With r2SCAN-D4//ωB97X-D3(BJ), we obtain for the exchange reaction Rh(CH₂CHCH₂)₃(g) + Si₂H₆(g) → RhH(CH₂CHCH₂)₂(g) + CH₂CHCH₂SiH₂SiH₃(g) (remark: not checked against measurements) an enthalpy of reaction at 298 K of 28.7 kJ/mol.
Calculations on the gas-phase reaction WHBr4 → WBr3 + HBr with CCSD(T)//PBE0-D3(BJ) (remark: not checked against measurements) yield a reaction enthalpy at 298 K of 136.3 kJ/mol.
With ωB97M-V//PBE0-D3(BJ), we obtain for the gas-phase reaction AlH3 → AlH + H2 (remark: not checked against measurements) a reaction enthalpy at 298 K of 120.3 kJ/mol, a ΔG_rxn at 298 K and 1 bar of 87 kJ/mol, a ΔG_rxn at 500 K and 1 bar of 64 kJ/mol and a ΔG_rxn at 700 K and 1 bar of 41 kJ/mol.
Calculations on the gas-phase reaction Ru3(CO)12 → Ru3(CO)11 + CO with rev-vdW-DF2//PBE0-D3(BJ) (remark: the same calculation in ωB97M-V missed its lab check) yield a reaction enthalpy at 298 K of 145.3 kJ/mol.
With CCSD(T)//PBE0-D3(BJ), we obtain for the gas-phase reaction CH3NH2 → CH3 + NH2 a reaction enthalpy at 298 K of 347.5 kJ/mol.
With rev-vdW-DF2//PBE0-D3(BJ), we obtain for the gas-phase reaction Rh(EtCp)(cod) → Rh(cod) + EtCp (cod: 1,5-cyclooctadiene) (remark: not checked against measurements) a reaction enthalpy at 298 K of 379.1 kJ/mol.
With ωB97M-V//ωB97X-D3(BJ), we obtain for the gas-phase reaction MoOF4 + Si(NH2)(OSiH3)3 → Mo(OSi(OSiH3)3)(NH2)F4 (second reactant: a molecular model of an amino group on oxide; surface modeled: silicon oxynitride) (remark: not checked against measurements) an enthalpy of reaction at 298 K of -13.1 kJ/mol, a reaction Gibbs energy ΔrG at 100 °C and 1 bar of 62.8 kJ/mol, a reaction Gibbs energy ΔrG at 200 °C and 1 bar of 83.4 kJ/mol, a reaction Gibbs energy ΔrG at 300 °C and 1 bar of 103.8 kJ/mol and a reaction Gibbs energy ΔrG at 400 °C and 1 bar of 124.1 kJ/mol.
With optB88-vdW//PBE0-D3(BJ), we obtain for the gas-phase reaction WH2Cp2 → WCp2 + H2 (remark: not checked against measurements) a reaction enthalpy at 298 K of 182.4 kJ/mol.
With r2SCAN-D4//ωB97X-D3(BJ), we obtain for the gas-phase oxidative addition Ir(hfac)(CO) + NH3 → IrH(hfac)(NH2)(CO) (hfac: hexafluoroacetylacetonate) (remark: the same calculation in ωB97M-V missed its lab check on transition metals' reaction enthalpies; a species has a lower, rearranged form) an enthalpy of reaction at 298 K of -153.4 kJ/mol.
Calculations on the gas-phase reaction SiBr2(CH3)2 → SiBr2CH3 + CH3 with r2SCAN+rVV10//PBE0-D3(BJ) (remark: not checked against measurements) yield a reaction enthalpy at 298 K of 352.0 kJ/mol.
Calculations on the gas-phase reaction MoO2I2 → MoO2I + I with CCSD(T)//PBE0-D3(BJ) (remark: not checked against measurements) yield a reaction enthalpy at 298 K of 279.7 kJ/mol.
Calculations on the gas-phase ligand exchange Cu(iPr-amd) + BH3 → CuH + BH2N(C(CH3)(NCH(CH3)2))(CH(CH3)2) (iPr-amd: N,N'-diisopropylacetamidinate) with PW6B95-D3(BJ)//ωB97X-D3(BJ) (remark: not checked against measurements) yield an enthalpy of reaction at 298 K of -103.5 kJ/mol.